Q: What does WC give for nickeline (AsNi) (+2.25% (0001) biaxial strain)?
A: The calculated band gap is 0.00 eV.
When unstrained AsNi (niccolite, P63/mmc) is measured, the band gap is 0 eV (metallic, no gap).